DFT results

When PdAu₂Cu₅ in P4/mmm is calculated with DFT (PBE), the K_0 is 145 GPa.

We ran PBE+D3(BJ) on a sheet of WSeTe in Pm (2 layers) and found that its theoretical bandgap energy is 1.07 eV.

We ran r2SCAN meta-GGA on a neutral Zr-on-Hf antisite (Zr(Hf)) in HfZrO₄ in P2₁/m (24-atom supercell) and found that its theoretical widest gap in the density of states around E_F is 4.737 eV and its theoretical HOMO-LUMO energy gap ΔE_HL is 4.737 eV.

We ran DFT (PBE) on bcc Fe(0 0 1) surface in Im3̄m (11.3 Å thick) and found that its average nearest-neighbor distance ⟨d_NN⟩ is 2.448 angstrom, its height difference between the highest and lowest nuclei in the film is 9.983 angstrom and its closest atom–atom distance is 2.439 angstrom.